| Compound | Space group | Method | Remark | Result |
|---|---|---|---|---|
| Ga<sub>2</sub>AsP(110)–PdIn interface | - | DFT (r2SCAN) | - | specific interfacial energy 0.874 J/m2 |
| lithium oxide (111) [Fm-3m] on alumina(0001) [R-3c] | - | r²SCAN+rVV10 with HSE06 band edges | - | valence band discontinuity ΔE<sub>v</sub> (positive if higher in Li<sub>2</sub>O) 1.24 eV; conduction band discontinuity ΔE<sub>c</sub> (positive if higher in Li<sub>2</sub>O) -0.292 eV |
| Mg3Sn2O7 | Cmc21 | HSE06 with spin-orbit coupling where it matters, at 300 K | - | density of states effective mass for electrons m<sub>de</sub> with the HSE06 hybrid functional 0.32 m_e |
| Cu<sub>2</sub>CdSiS<sub>4</sub>(010) [Pmn2<sub>1</sub>] covered by titanium nitride (100) [Fm-3m] | - | r²SCAN+rVV10 with HSE06 band edges | this method failed a lab check: a barrier's change between two metals on one substrate | Schottky barrier to the conduction band 0.355 eV; Schottky barrier to the valence band 2.00 eV |
| gallium germanium telluride (0001) [R-3m] on GST(0001) [P-3m1] | - | r²SCAN+rVV10 with HSE06 band edges | - | valence band discontinuity ΔE<sub>v</sub> (positive if higher in GaGeTe) -0.108 eV; conduction band discontinuity ΔE<sub>c</sub> (positive if higher in GaGeTe) 0.363 eV |
| Y3Pd on amorphous Al2O3 | - | DFT (r2SCAN) | a learned potential made the glass | Φ<sub>m</sub> of the separated electrode 2.95 eV |
| film of lutetium nitride (100) [Fm-3m] on Ga<sub>3</sub>PO<sub>7</sub>(11-20) [R3m] | - | r²SCAN+rVV10 | - | shortest nearest-neighbor distance across the interface 1.87 Å |
| film of Ba<sub>3</sub>As<sub>2</sub>O<sub>8</sub>(01-12) [R-3m] on Bi<sub>2</sub>Al<sub>4</sub>O<sub>9</sub>(100) [Pbam], fit 2 | - | r²SCAN+rVV10 | - | interfacial work of separation 1.13 J/m2; shortest nearest-neighbor distance across the interface 1.84 Å; potential step due to the interface dipole -0.124 eV |
| film of TiRu(111) [Pm-3m] on yttrium niobate (010) [C2/c] | - | r²SCAN+rVV10 | - | shortest nearest-neighbor distance across the interface 2.03 Å; potential step due to the interface dipole 0.214 eV |
| KLaTe<sub>2</sub>(01-12) [R-3m] on barium stannate (110) [Pm-3m] | - | r²SCAN+rVV10 with HSE06 band edges | - | valence band discontinuity ΔE<sub>v</sub> (positive if higher in KLaTe<sub>2</sub>) 3.19 eV; conduction band discontinuity ΔE<sub>c</sub> (positive if higher in KLaTe<sub>2</sub>) 2.56 eV |
| film of zirconium silicon sulfide (001) [P4/nmm] on germanium monosulfide (001) [Pnma] | - | r²SCAN+rVV10 | - | shortest nearest-neighbor distance across the interface 2.96 Å; potential step due to the interface dipole 0.633 eV |
| gallium phosphide (001)–cobalt disilicide interface | - | r²SCAN with HSE06 band edges | this method failed a lab check: a barrier's change between two contacts on one III–V crystal; this method failed a lab check: a barrier's change between two nitrides or other such compounds on Si or Ge | Schottky barrier to the conduction band 1.32 eV; Schottky barrier to the valence band 0.917 eV |
| boron suboxide (0001) [R-3m] covered by magnesium(0001) [P6<sub>3</sub>/mmc] | - | r²SCAN+rVV10 with HSE06 band edges | this method failed a lab check: a barrier's change between two metals on one substrate | Schottky barrier to the conduction band 0.0290 eV; Schottky barrier to the valence band 2.77 eV |
| calcium oxide (100) [Fm-3m] on magnesium antimonate (001) [P4<sub>2</sub>/mnm], fit 2 | - | r²SCAN+rVV10 with HSE06 band edges | - | valence band discontinuity ΔE<sub>v</sub> (positive if higher in CaO) -0.106 eV; conduction band discontinuity ΔE<sub>c</sub> (positive if higher in CaO) 1.93 eV |
| 1L-boron nitride/1L-BiITe | - | r²SCAN+rVV10 with HSE06 band edges | - | conduction band discontinuity ΔE<sub>c</sub> (positive if higher in BN) 3.53 eV |
| film of gold(100) [Fm-3m] on barium metasilicate (001) [P2<sub>1</sub>2<sub>1</sub>2<sub>1</sub>] | - | r²SCAN+rVV10 | this method failed a lab check: work of separation | interfacial work of separation 0.694 J/m2 |